Simulation summary

- gaseous TiF4(NCMe), name: (acetonitrile)tetrafluorotitanium: ωB97M-V without VV10//ωB97X-D3(BJ) dipole moment 8.13 D